Computed values

Ag₄BC₃ (P-6m2) was studied in SevenNet-0 (machine-learned potential) (remark: doubtful: the cell and its end members may not have kept one structure), where its energy of mixing from AgB and AgC in the P63/mmc structure equals -51.40 meV/atom.